Calculated properties

According to EAM (force field), δ-TaNi3 (-0.5% biaxial strain in the (001) plane) has an E(ε) − E(0) of 0.620 meV atom⁻¹ and a mean in-plane stress (negative in compression) of -1.669 GPa.
According to PET-MAD-S 1.6 (machine-learned potential), Ba3Ag2Sb4 (C2/m) (+4.5% shear strain between [001] and [010]) has an E(ε) − E(0) of 3.076 meV atom⁻¹ and a shear stress τ of 0.648 GPa.
According to PET-OMat-S (machine-learned potential), GdAg2In (Fm-3m) (+4.5% shear strain between [110] and [001]) has an E(ε) − E(0) of 4.608 meV atom⁻¹ and a shear stress τ of 1.514 GPa.
At the LDA level, Y2ScAlN4 (C2/m) (+2% uniaxial strain along [010], other dimensions held) shows an E(ε) − E(0) of 5.275 meV atom⁻¹ and a uniaxial stress σ (positive in tension) of 7.054 GPa.
At the MACE-MPA-0 (machine-learned potential) level, TaV2Rh3Ni6 (C2/m) (+4.5% biaxial strain in the (100) plane) shows an E(ε) − E(0) of 63.77 meV atom⁻¹ and a mean in-plane stress (negative in compression) of 16.43 GPa.
According to SevenNet-0+D3(BJ) (machine-learned potential), WMo3S4Te4 (P-6m2) (+1.5% shear strain between [11-20] and [1-100]) has an E(ε) − E(0) of 0.415 meV atom⁻¹ and a shear stress τ of 0.435 GPa.
At the PET-OMat-S (machine-learned potential) level, 2H-InAs (+4.5% shear strain between [0001] and [1-100]) shows an E(ε) − E(0) of 3.916 meV atom⁻¹ and a shear stress τ of 0.953 GPa.
According to PET-MAD-S 1.6 (machine-learned potential), Pd5PbAs (P4/mmm) (-1.6% biaxial strain in the (001) plane) has an E(ε) − E(0) of 5.389 meV atom⁻¹ and a mean in-plane stress (negative in compression) of -3.341 GPa.